DFT results

When Ti2Ir2ZnSn2 (I-42d) is calculated with r²SCAN, the ρ is 10.69 g/cm³, the formation energy with respect to competing phases is 0 meV per atom and the cohesive energy (E$_{coh}$) is 5.14 eV/atom.